Compound	Symmetry	Functional	Result	expt.
BiScO3	R3c	r2SCAN	density 7.27 g/cm³; energy above competing phases 27 meV/atom; cohesive energy 5.51 eV/atom	-
Ba3 In2 O6	I4/mmm	r2SCAN	density 6.40 g/cm³; energy above competing phases -16 meV/atom; cohesive energy 4.94 eV/atom	-
Ge1 Mn1 V6	P4/mmm	r2SCAN	density 6.88 g/cm³; energy above competing phases 85 meV/atom; cohesive energy 4.56 eV/atom; states at Fermi level 0.60 per eV per atom	-
Cs2 In7 Sb1	P4̄m2	r2SCAN+rVV10	density 6.13 g/cm³; energy above competing phases 41 meV/atom; cohesive energy 2.54 eV/atom; states at Fermi level 0.42 per eV per atom	-
As2 Ga2 Rb3	R3̄m	vdW-DF-cx	density 3.42 g/cm³; energy above competing phases 196 meV/atom; states at Fermi level 0.40 per eV per atom	-
stannite CZSiS	-	r2SCAN	density 4.05 g/cm³; energy above competing phases -12 meV/atom; cohesive energy 3.89 eV/atom	Cu2ZnSiS4 (orthorhombic, Pmn21): density 3.94 g/cm³
Cd1 Na2 O4 Si1	I4̄2m	r2SCAN	density 3.85 g/cm³; energy above competing phases 46 meV/atom; cohesive energy 4.59 eV/atom	-
Cu5V2O10	P-1	r2SCAN+U	density 4.88 g/cm³; energy above competing phases 12 meV/atom	Cu5V2O10 (stoiberite, P21/c): density 5 g/cm³ (synthetic, specific gravity)
trirutile magnesium antimonate	-	r2SCAN	density 5.99 g/cm³; energy above competing phases -139 meV/atom; cohesive energy 4.60 eV/atom	density 5.99 g/cm³ (byströmite, calculated from X-ray cell)
Ni1 Rh2 Se4	C2/m	r2SCAN+rVV10	density 7.64 g/cm³; energy above competing phases 45 meV/atom; cohesive energy 4.35 eV/atom; states at Fermi level 0.37 per eV per atom	-
TiGeSi	Cmcm	r2SCAN	density 5.42 g/cm³; energy above competing phases 55 meV/atom; cohesive energy 4.88 eV/atom; states at Fermi level 0.23 per eV per atom	-
delafossite copper(I) chromite	-	r2SCAN+U	density 5.60 g/cm³; energy above competing phases -59 meV/atom	-
chromium gallium carbide MAX phase	-	LDA	density 7.37 g/cm³; energy above competing phases -13 meV/atom; states at Fermi level 0.76 per eV per atom	density 6.81 g/cm³ (theoretical density from lattice parameters)
Na1 O6 Sb1 Sr3	R3̄c	r2SCAN+rVV10	density 5.29 g/cm³; energy above competing phases -77 meV/atom; cohesive energy 5.07 eV/atom	-
Chevrel-phase YMo₆S₈	R3̄	r2SCAN	density 5.60 g/cm³; energy above competing phases -29 meV/atom; cohesive energy 5.17 eV/atom; states at Fermi level 0.37 per eV per atom	-
Tc2MnSi	Fm-3m	r2SCAN	density 8.96 g/cm³; energy above competing phases -100 meV/atom; cohesive energy 5.53 eV/atom; states at Fermi level 0.47 per eV per atom	-
Cr4 S8 Sn1	F4̄3m	r2SCAN	density 3.79 g/cm³; energy above competing phases 16 meV/atom; cohesive energy 4.03 eV/atom	-
In1 Na1 Sn2	P2₁2₁2₁	r2SCAN+rVV10	density 5.28 g/cm³; energy above competing phases 5 meV/atom; cohesive energy 2.89 eV/atom	-
Co1 La3 Zn1	C2/m	r2SCAN+rVV10	density 6.90 g/cm³; energy above competing phases 56 meV/atom; cohesive energy 3.98 eV/atom; states at Fermi level 0.67 per eV per atom	-
K3Au3Sb2	R-3m	r2SCAN	density 6.46 g/cm³; energy above competing phases -29 meV/atom; cohesive energy 2.79 eV/atom	-
O10 Sr1 V4	P1̄	r2SCAN+U	density 3.89 g/cm³; energy above competing phases -8 meV/atom	-
L12 TiPt₃	Pm3̄m	r2SCAN	density 17.44 g/cm³; energy above competing phases -63 meV/atom; cohesive energy 6.35 eV/atom; states at Fermi level 0.25 per eV per atom	-
As3 Ca1 Co1 O12 Ti1	R3c	r2SCAN+U	density 3.70 g/cm³; energy above competing phases 51 meV/atom	-
wurtzite zinc telluride	-	r2SCAN+rVV10	density 5.68 g/cm³; energy above competing phases 6 meV/atom; cohesive energy 2.60 eV/atom	ZnTe (F-43m): cohesive energy 2.4 eV per atom; ZnTe (cubic, F-43m): density 5.636 g/cm³ (single crystal, 298 K)
Os2 Si2 Y1	I4/mmm	r2SCAN	density 10.46 g/cm³; energy above competing phases -99 meV/atom; cohesive energy 6.72 eV/atom; states at Fermi level 0.52 per eV per atom	-
dirubidium peroxide (Rb₂O₂)	Immm	r2SCAN+rVV10	density 3.90 g/cm³; energy above competing phases -95 meV/atom; cohesive energy 3.00 eV/atom	density 3.65 g/cm³ (273 K)
La3Ga5ZrO14	P321	r2SCAN	density 5.82 g/cm³; energy above competing phases 4 meV/atom; cohesive energy 5.98 eV/atom	-
yttrium scandium aluminium garnet (Y₃Sc₂Al₃O₁₂)	Ia3̄d	r2SCAN+rVV10	density 4.49 g/cm³; energy above competing phases -1 meV/atom; cohesive energy 7.11 eV/atom	-
Co2 Ga3 Th1	P6/mmm	r2SCAN	density 9.68 g/cm³; energy above competing phases 40 meV/atom; cohesive energy 4.38 eV/atom; states at Fermi level 0.43 per eV per atom	-
Ge1 O3 Tl2	Cmc2₁	r2SCAN	density 7.80 g/cm³; energy above competing phases 22 meV/atom; cohesive energy 4.08 eV/atom	-
Cs1 In3 Pb1	Cmcm	r2SCAN+rVV10	density 6.83 g/cm³; energy above competing phases 14 meV/atom; cohesive energy 2.58 eV/atom; states at Fermi level 0.37 per eV per atom	-
Bi1 S3 Te1	P2₁/m	r2SCAN+rVV10	density 5.13 g/cm³; energy above competing phases 167 meV/atom; cohesive energy 2.92 eV/atom; states at Fermi level 0.26 per eV per atom	-